MoNb5Ta2AsP7 [P1], far pair | optB86b-vdW (remark: doubtful: it includes the strain energy of another functional's geometry) | energy change ΔE on forming the pair from isolated defects: 0.014 eV
titanium orthosilicate (TiSiO4), (010) thin film, about 9 Å thick (on the ordered crystal's own axes), with S for the outermost O | HISS | IP: 7.52 eV
Y-Rh-Bi compound YRhBi2 [P4/nmm], (100) slab, 4.5 Å film | DFT (PBEsol) | work function Φ: 4.06 eV
Ca-Rh-Pd compound Ca5RhPd4 [P4/mmm], (110) slab, 9.9 Å film | HSE06 hybrid DFT | near-Fermi-level density of states (DOS, window half-width ≈ 0.2 eV): 0.330 states/eV per atom
Ti-Pt-Sn compound TiPt6Sn [P4/mmm], In at the Sn position (InSn), 1 in 4 | HSE06 hybrid DFT (remark: doubtful: it includes the strain energy of another functional's geometry) | substitutional energy: -0.33 eV
InGa2Al2P5 (indium gallium aluminum phosphide) [Cm], (010) slab, 7.8 Å film | MS0 | calculated Eg (direct): 1.980 eV
Ni2Zr3Ge4 (nickel zirconium germanide) [C2/m] | PET-OMat-S (machine-learned potential) | ΔEf: -0.68 eV atom⁻¹
Mg-Pt-Zn-Ga compound MgPt2Zn2Ga2 [R-3m], (11-20) slab, 4.3 Å film | BEEF-vdW (remark: doubtful: it includes the strain energy of another functional's geometry) | γ_surf: 0.89 J m-2
Ta-V-Ru compound Ta6VRu [I4/mmm], Fe at the Ru position (Fe_Ru), 1 in 4 | PET-OMat-S (machine-learned potential) | substitutional energy: 1.02 eV
BaHfAs2O8 [P-3] | HSE06 hybrid DFT | calculated widest DOS gap near the Fermi level EF: 6.029 eV | calculated ε(lowest unoccupied) − ε(highest occupied): 6.029 eV
ScFe6Ge4 [R-3m], (0001) surface, 6.5 Å film | r2SCAN meta-GGA (remark: not the ground state) | γ_surf: 1.59 J m-2
ordered Cd0.2Hg0.8Te [I-4] | r2SCAN meta-GGA | unit-cell parameter a: 10.38 Å | unit-cell parameter c: 6.589 Å
MgIn4GaO8 [R3m] | r2SCAN meta-GGA | R(589 nm): 3.205 % | n at 589 nm: 1.167 | Im(ñ) at 589 nm: 0.356 | n at 193 nm: 2.026 | Im(ñ) at 193 nm: 0.599
tetragonal bismuth chloride oxide | PBE0@PBE | calculated Eg (direct): 4.821 eV; vs measured: smallest direct gap 3.5 eV (298 K, optical absorption)
Ca-Hg compound CaHg2 [P6/mmm] | PET-OMat-S (machine-learned potential) | volume: 26.5 Å³ per atom
ordered In0.6Ga0.4P [C2], Ge at the P position (GeP) (site 1 of 3), 1 in 15 | r2SCAN meta-GGA | unit-cell parameter a: 12.80 Å | length of lattice vector b: 5.717 Å | unit-cell parameter c: 9.058 Å | mean dopant-site bond length (CN = 4): 2.509 Å | volumetric strain based on volume per atom: 0.866 %